compound & symmetry & method & result \\
\hline
Cr2ReO6 & P42/mnm & r2SCAN+U & Cr phonon band center 319 cm-1; Re phonon band center 203 cm-1; O phonon band center 498 cm-1 \\
CuAu-ordered GaAlAs2 & P-4m2 & r2SCAN & Ga phonon band center 174 cm-1; Al phonon band center 306 cm-1; As phonon band center 182 cm-1 \\